* gaseous YI3, name: yttrium triiodide: B2GP-PLYP-D3(BJ)//ωB97X-D3(BJ) (remark: not checked against measurements; probably a little low, as the bonds to iodine come out too short) electron affinity (vertical) 1.60 eV, anion VDE 1.79 eV
* gaseous RhO3, name: rhodium trioxide: ωB97M-V//ωB97X-D3(BJ) (remark: not checked against measurements; the double hybrid and the other functionals disagree; spin-contaminated) electron affinity (vertical) 3.70 eV, electron affinity (adiabatic) 3.79 eV, anion VDE 3.90 eV
* gaseous CHI, name: iodomethylene: r2SCAN-D4//ωB97X-D3(BJ) (remark: not checked against measurements; a ground state's spin is unsure) electron affinity (vertical) 1.67 eV, electron affinity (adiabatic) 1.94 eV
* gaseous ReS2, name: rhenium disulfide: CCSD(T)//ωB97X-D3(BJ) (remark: not checked against measurements) electron affinity (vertical) 2.53 eV, electron affinity (adiabatic) 2.60 eV, anion VDE 2.68 eV
* gaseous Zr(NH2), name: amidozirconium: CCSD(T)//ωB97X-D3(BJ) (remark: not checked against measurements; a ground state's spin is unsure; not a one-electron transition, so may not be a spectrum's first strong band) electron affinity (vertical) 0.36 eV
* gaseous NiI2, name: nickel diiodide: PBE0-D3(BJ)//ωB97X-D3(BJ) (remark: not checked against measurements; not a one-electron transition, so may not be a spectrum's first strong band; probably a little low, as the bonds to iodine come out too short) electron affinity (vertical) 3.15 eV, anion VDE 3.22 eV
* gaseous RhI, name: rhodium monoiodide: PBE0-D3(BJ)//ωB97X-D3(BJ) (remark: not checked against measurements; probably a little low, as the bonds to iodine come out too short) electron affinity (vertical) 1.57 eV, anion VDE 1.57 eV
* gaseous TeI2, name: tellurium diiodide: B2GP-PLYP-D3(BJ)//ωB97X-D3(BJ) (remark: not checked against measurements; probably a little low, as the bonds to iodine come out too short) electron affinity (vertical) 1.26 eV, anion VDE 3.32 eV
* gaseous CrI2, name: chromium diiodide: ωB97M-V//ωB97X-D3(BJ) (remark: not checked against measurements; probably a little low, as the bonds to iodine come out too short) electron affinity (vertical) 2.69 eV, anion VDE 3.03 eV
* gaseous Ni(EtCp)2, name: bis(ethylcyclopentadienyl)nickel: PBE0-D3(BJ)//ωB97X-D3(BJ) (remark: not checked against measurements) electron affinity (vertical) -0.02 eV, adiabatic electron affinity (AEA) for forming the rearranged anion 0.57 eV, vertical photodetachment energy of the anion in its rearranged form 1.50 eV
* gaseous PtMe, name: methylplatinum: r2SCAN-D4//ωB97X-D3(BJ) (remark: not checked against measurements; includes a large, rough spin-orbit shift) electron affinity (vertical) 1.58 eV, electron affinity (adiabatic) 1.62 eV, anion VDE 1.60 eV
* gaseous Ir(CO)(CNMe), name: carbonyl(methyl isocyanide)iridium: B2GP-PLYP-D3(BJ)//ωB97X-D3(BJ) (remark: not checked against measurements; includes a large, rough spin-orbit shift) electron affinity (vertical) 0.77 eV
* gaseous W(CO)5(OH2), name: aquapentacarbonyltungsten: ωB97M-V//ωB97X-D3(BJ) (remark: not checked against measurements) electron affinity (vertical) 0.83 eV, AEA (anion consists of loosely bound fragments) 1.45 eV, vertical detachment energy of the anion (weakly bound fragments) 2.63 eV
* gaseous SbH2I, name: dihydridoiodoantimony: B2GP-PLYP-D3(BJ)//ωB97X-D3(BJ) (remark: not checked against measurements; probably a little low, as the bonds to iodine come out too short) electron affinity (vertical) 0.28 eV, anion VDE 1.92 eV
* gaseous WCp(NO), name: (cyclopentadienyl)(nitrosyl)tungsten: B2GP-PLYP-D3(BJ)//ωB97X-D3(BJ) (remark: not checked against measurements; a ground state's spin is unsure; spin-contaminated) electron affinity (vertical) 1.35 eV, electron affinity (adiabatic) 1.53 eV
* gaseous CrS2, name: chromium disulfide: PBE0-D3(BJ)//ωB97X-D3(BJ) (remark: not checked against measurements; the double hybrid and the other functionals disagree) electron affinity (vertical) 3.01 eV, electron affinity (adiabatic) 3.30 eV
* gaseous IrCl(OH), name: chloro(hydroxo)iridium: PBE0-D3(BJ)//ωB97X-D3(BJ) (remark: not checked against measurements) electron affinity (vertical) 2.20 eV, electron affinity (adiabatic) 2.40 eV, anion VDE 2.56 eV
* gaseous RuMe(CO), name: carbonyl(methyl)ruthenium: ωB97M-V//ωB97X-D3(BJ) (remark: not checked against measurements; unsure, as CCSD(T) disagrees) electron affinity (vertical) 0.74 eV
* gaseous RuI3, name: ruthenium triiodide: r2SCAN-D4//ωB97X-D3(BJ) (remark: not checked against measurements; probably a little low, as the bonds to iodine come out too short) electron affinity (vertical) 2.81 eV, anion VDE 3.58 eV
* gaseous AlBrI2, name: bromodiiodoaluminium: CCSD(T)//ωB97X-D3(BJ) (remark: not checked against measurements) electron affinity (vertical) 0.30 eV, electron affinity (adiabatic) 1.67 eV, anion VDE 2.64 eV
* gaseous Ir(CO), name: carbonyliridium: CCSD(T)//ωB97X-D3(BJ) (remark: not checked against measurements; includes a large, rough spin-orbit shift) electron affinity (vertical) 1.31 eV, electron affinity (adiabatic) 1.44 eV, anion VDE 1.48 eV
* gaseous Ir(PF3), name: (trifluorophosphine)iridium: B2GP-PLYP-D3(BJ)//ωB97X-D3(BJ) (remark: not checked against measurements; includes a large, rough spin-orbit shift; spin-contaminated) electron affinity (vertical) 1.20 eV
* gaseous YCl2I, name: dichloroiodoyttrium: r2SCAN-D4//ωB97X-D3(BJ) (remark: not checked against measurements; probably a little low, as the bonds to iodine come out too short) electron affinity (vertical) 1.58 eV, anion VDE 1.78 eV
* gaseous CoCp(CO)(N2), name: carbonyl(cyclopentadienyl)(dinitrogen)cobalt: ωB97M-V//ωB97X-D3(BJ) (remark: not checked against measurements; the double hybrid and the other functionals disagree; a ground state's spin is unsure; spin-contaminated) electron affinity (vertical) 0.04 eV
* gaseous Rh(CO)(NO), name: carbonyl(nitrosyl)rhodium: ωB97M-V//ωB97X-D3(BJ) (remark: not checked against measurements) electron affinity (vertical) 0.74 eV
* gaseous RuCl2(NH2), name: amidodichlororuthenium: ωB97M-V//ωB97X-D3(BJ) (remark: not checked against measurements; spin-contaminated) electron affinity (vertical) 1.88 eV
* gaseous MnO3, name: manganese trioxide: B2GP-PLYP-D3(BJ)//ωB97X-D3(BJ) (remark: not checked against measurements) electron affinity (vertical) 2.55 eV, electron affinity (adiabatic) 2.80 eV
* gaseous Cr(CO)3, name: tricarbonylchromium: CCSD(T)//ωB97X-D3(BJ) (remark: not checked against measurements; a ground state's spin is unsure) electron affinity (vertical) 1.14 eV, electron affinity (adiabatic) 1.33 eV, anion VDE 1.37 eV
* gaseous CoI(CO), name: carbonyliodocobalt: r2SCAN-D4//ωB97X-D3(BJ) (remark: not checked against measurements; probably a little low, as the bonds to iodine come out too short) electron affinity (vertical) 1.74 eV, anion VDE 2.18 eV
* gaseous Re(O)Me, name: methyloxorhenium: ωB97M-V//ωB97X-D3(BJ) (remark: not checked against measurements) electron affinity (vertical) 1.08 eV
* gaseous GaClI2, name: chlorodiiodogallium: PBE0-D3(BJ)//ωB97X-D3(BJ) (remark: not checked against measurements; probably a little low, as the bonds to iodine come out too short) electron affinity (vertical) 0.88 eV, anion VDE 3.04 eV
* gaseous CuFCl, name: chlorofluorocopper: PBE0-D3(BJ)//ωB97X-D3(BJ) (remark: not checked against measurements) electron affinity (vertical) 3.64 eV, electron affinity (adiabatic) 3.68 eV, anion VDE 3.84 eV